First-principles data

DFT (LDA) predicts that Ti3AsSe3(10-10) surface [P63/m] (8.5-Å-thick slab) has a vacuum work function of 4.6 eV.

hybrid DFT (HSE06) predicts that the (100) surface of Hf2WSi2 [P4/mbm] (16.5 Å film) has a vacuum work function of 4.1 eV.

DFT (LDA) predicts that a film, in (001) orientation, of ScGaAl (film thickness ~8 Å, plane indexed on the ordered lattice) has a vacuum work function of 3.2 eV.

rVV10 gives a 2D slab of Hf2SiAsTe2 [P-4m2] (2-layer slab) a vacuum work function of 4.6 eV.